PET-OMat-S (machine-learned potential) run on tetragonal TiTaMo2 (P4mm) finished: lowest zone-center optical phonon frequency (negative if imaginary) = 114.0 cm-1
SevenNet-0 (machine-learned potential) run on tetragonal RbMgAgTe2 (I-4m2) finished: lowest zone-center optical phonon frequency (negative if imaginary) = 31.91 cm-1